Ni2NbTaSi2 (Pmn2_1, No. 31) / PBEsol / bulk modulus B0: 230 GPa
LaPSe (Pnma, No. 62) / PET-OMAD-S (machine-learned potential) / bulk modulus B0: 59 GPa
Cu2ScCaGe2 (P-3m1, No. 164) / PBEsol / bulk modulus B0: 79 GPa
Cu3AgO4 (Fmmm) / HSE06 / bulk modulus B0: 137 GPa
Zn2AgSc4Mg (R-3m, No. 166) / MACE-MPA-0 (machine-learned potential) / bulk modulus B0: 62 GPa
Y4SnTe4 (C2/m) / PBEsol / bulk modulus B0: 39 GPa
Al3InAs3P (Pm, No. 6) / PET-OMat-S (machine-learned potential) / bulk modulus B0: 65 GPa
Al2S2Se (I4_1md, No. 109) / PET-MAD-S 1.6 (machine-learned potential) / bulk modulus B0: 32 GPa
Pd3Se4 (C2/m, No. 12) / PET-OMat-S (machine-learned potential) / bulk modulus B0: 68 GPa
SrBi2HfS5O (P1) / MACE-MPA-0 (machine-learned potential) / bulk modulus B0: 39 GPa
Ni6W7 (R-3m, No. 166) / MEAM (force field) / bulk modulus B0: 329 GPa
V4Mo4Cr (I4/mmm) / PBEsol / bulk modulus B0: 244 GPa
In2CuPSe2 (I-4m2, No. 119) / PBEsol / bulk modulus B0: 64 GPa
Fe2LaPN (Cmcm, No. 63) / r2SCAN / bulk modulus B0: 182 GPa
HfZrRuRh (F-43m) / PBEsol / bulk modulus B0: 196 GPa
RhCa3Sr (P-1, No. 2) / MACE-MPA-0 (machine-learned potential) / bulk modulus B0: 22 GPa
SnNbBa2O6 (Fm-3m, No. 225) / PBEsol / bulk modulus B0: 138 GPa
MgZnAgF5 (Cmc21) / PET-MAD-S 1.6 (machine-learned potential) / bulk modulus B0: 73 GPa
Ga3Cu3Pd (P6_3/m, No. 176) / PET-OMAD-S (machine-learned potential) / bulk modulus B0: 117 GPa
In2TeS (Cm, No. 8) / rev-vdW-DF2 / bulk modulus B0: 25 GPa
ZnHgS2 (Pmn2_1, No. 31) / Stillinger-Weber (force field) / bulk modulus B0: 74 GPa
Al2Rh3W (P4/mmm, No. 123) / PBEsol / bulk modulus B0: 247 GPa
Zn2CdMg3Te6 (Cm, No. 8) / PBEsol / bulk modulus B0: 41 GPa
MnMg3O4 (I4/mmm, No. 139) / PBEsol (remark: not the ground state) / bulk modulus B0: 150 GPa